Simulation summary

r2SCAN+U shifted to the HSE06 gap gives K₃Ca₂VF₉ (P-3m1) an onset of direct absorption at 1 per μm of 5.71 eV, a calculated onset above band gap of 2.81 eV, an onset of direct absorption at 10 per μm of 9.31 eV, a direct absorption at 589 nm of 0.00 per μm and an efficiency of an ideal solar cell 0.5 μm thick by direct absorption of 0.0 %.
r2SCAN+rVV10 shifted to the HSE06 gap predicts that KGdMnS3 (Cmcm) has an onset of direct absorption at 1 per μm of 3.30 eV, a calculated onset above band gap of 0.27 eV, an onset of direct absorption at 10 per μm of 3.46 eV, a direct absorption at 589 nm of 0.00 per μm and an efficiency of an ideal solar cell 0.5 μm thick by direct absorption of 2.2 %.
r2SCAN+rVV10 shifted to the HSE06 gap gives AlAs₃S₅Cl₄ (P2₁/m) an onset of direct absorption at 1 per μm of 3.43 eV, a calculated onset above band gap of 0.30 eV, an onset of direct absorption at 10 per μm of 3.76 eV, a direct absorption at 589 nm of 0.00 per μm and an efficiency of an ideal solar cell 0.5 μm thick by direct absorption of 1.7 %.
r2SCAN shifted to the HSE06 gap gives Pr₃SbO₇ (Cmcm) (remark: 4f levels left out) an onset of direct absorption at 1 per μm of 5.08 eV, a calculated onset above band gap of 0.53 eV, an onset of direct absorption at 10 per μm of 5.87 eV, a direct absorption at 589 nm of 0.00 per μm and an efficiency of an ideal solar cell 0.5 μm thick by direct absorption of 0.0 %.
r2SCAN shifted to the HSE06 gap predicts that Li₇SbO₆ (P1) has an onset of direct absorption at 1 per μm of 5.83 eV, a calculated onset above band gap of 0.20 eV, an onset of direct absorption at 10 per μm of 6.32 eV, a direct absorption at 589 nm of 0.00 per μm and an efficiency of an ideal solar cell 0.5 μm thick by direct absorption of 0.0 %.
r2SCAN shifted to the HSE06 gap gives BiVO₄ (bismuth vanadium tetraoxide) (C2/c) an onset of direct absorption at 1 per μm of 4.52 eV, a calculated onset above band gap of 0.01 eV, an onset of direct absorption at 10 per μm of 4.65 eV, a direct absorption at 589 nm of 0.00 per μm and an efficiency of an ideal solar cell 0.5 μm thick by direct absorption of 0.0 %.
r2SCAN+U shifted to the HSE06 gap gives La₂NiO₃F₂ (Cccm) an onset of direct absorption at 1 per μm of 4.58 eV, a calculated onset above band gap of 0.19 eV, an onset of direct absorption at 10 per μm of 5.20 eV, a direct absorption at 589 nm of 0.00 per μm and an efficiency of an ideal solar cell 0.5 μm thick by direct absorption of 0.0 %.
r2SCAN shifted to the HSE06 gap predicts that Mg4NF5 (C2/m) has an onset of direct absorption at 1 per μm of 4.28 eV, a calculated onset above band gap of 0.69 eV, an onset of direct absorption at 10 per μm of 7.72 eV, a direct absorption at 589 nm of 0.00 per μm and an efficiency of an ideal solar cell 0.5 μm thick by direct absorption of 0.4 %.